First-principles data

Formula  Case  Functional  Remark  Result
amorphous HfO$_{2}$ with 6.7 OH/nm²  reaction O-H* + HfCl4 → O-HfCl3* + HCl at a full inhibitor layer of benzoic acid (bound by PhCOOH + OH* → C7H5O2* + H2O; 5.0 per nm²), less one molecule per cell,, in-plane cell area 1.19 nm², pressure of the gas 10 Pa  transition-state theory on r2SCAN+rVV10  not checked against measurements; a higher saddle may lie on the way; a surface atom is drawn up, over an unknown barrier; an unconfirmed saddle; one patch of a glass that a learned potential made; the inhibitors move aside, over an unknown barrier; with estimated vibrations  activation energy for reaction out of the adsorbed state from the Arrhenius equation at 250 °C 0.64 eV; log10 of the attempt frequency for reaction from the adsorbed state in s⁻¹ at 250 °C 12.1; log10 of the rate constant from the adsorbed state in s⁻¹ at 250 °C 5.9; log10 of the reactive sticking probability at 250 °C -6.5
dried amorphous SiO2, with strained, exposed Si and 1.4 free OH per nm²  reaction RuCp2 → Ru(C5H5)* + C5H5* (opening one of the surface's Si-O bonds; RuCp2 = bis(cyclopentadienyl)ruthenium), 1.45 nm² cell, gas at 10 Pa  transition-state theory on optB88-vdW//r2SCAN+rVV10  r2SCAN+rVV10 missed its lab check on sticking probabilities; an unconfirmed saddle; one patch of a glass that a learned potential made; the slab has a lower form; with estimated vibrations  activation energy for reaction out of the adsorbed state from the Arrhenius equation at 250 °C 0.90 eV; log10 of the rate constant from the adsorbed state in s⁻¹ at 250 °C 3.4; decadic logarithm of the reverse reaction rate constant, k in s⁻¹, at 250 °C 9.6; log10 of the site-normalized forward reaction rate in s⁻¹ at 250 °C, treating the reaction as irreversible -0.8